Calculated properties

| compound | space group | system | functional | remark | surface energy [J/m2] |
|---|---|---|---|---|---|
| B<sub>2</sub>GeO<sub>6</sub>Zn | R-3, no. 148 | (10-17) face | r2SCAN | - | 0.91 |
| Ga<sub>3</sub>N<sub>4</sub>Tl | I-42m, no. 121 | (001) face | r2SCAN | may be polar | 1.97 |
| Al<sub>2</sub>Ba<sub>2</sub>O<sub>8</sub>Si<sub>2</sub>Te | R-3, no. 148 | (10-17) face | r2SCAN | perhaps lowered by a distortion | 0.75 |
| Ga<sub>2</sub>Li<sub>3</sub>N<sub>3</sub> | P6<sub>3</sub>mc, no. 186 | (21-30) face | r2SCAN | - | 1.16 |